Calculated properties

O vacancy with 2 H added, near the interface between amorphous SiO₂ and the amorphous InGaZnO₄ beneath it (model 2), within non-crystalline SiO₂, 0.5 Å from interface no. 2 by HISS (remark: one site in one model; includes a wider rearrangement of the stack; the passivant doesn't stay bonded at the defect; not checked against measurements) -> binding energy (positive if bound) relative to 2 free H atoms (Fermi level at the VBM of amorphous InGaZnO4) 11.05 eV, binding energy (positive if bound) relative to 2 free H atoms (Fermi level at mid-gap of amorphous InGaZnO4) 7.50 eV